DFT results

Within r2SCAN+rVV10, a 2-atom Ir cluster on bare NiSi(010), in the setting Pnma, whose b is the shortest axis (best structure found, including reacted configurations) (remark: may include a change of the surface itself; it reacts with the surface, and a lower structure may well be missing; the thin slab distorts; the surface is metastable, as it has a lower form) is found to have a minimum Ir–Ir distance within the cluster of 2.95 Å, a minimum distance to surface Si atoms of 2.30 Å, a net atomic charge summed over the cluster, Bader method of -3.00 e, a total Hirshfeld spin moment of the cluster of 0.0 μB and a cluster/support interaction energy with the isolated cluster kept at its adsorbed geometry (positive for attraction) of 14.34 eV.